Computed values

We ran r²SCAN+rVV10, from the Fermi surface on Na<sub>6</sub>GaGe<sub>2</sub> (sodium gallium germanide) (space group C2/m, monoclinic) and found that its mean intraband plasma frequency is 3.54 eV. We ran r²SCAN, from the Fermi surface on ScZr<sub>4</sub>N<sub>4</sub> (scandium zirconium nitride) (space group I4/m, tetragonal) and found that its mean intraband plasma frequency is 4.11 eV.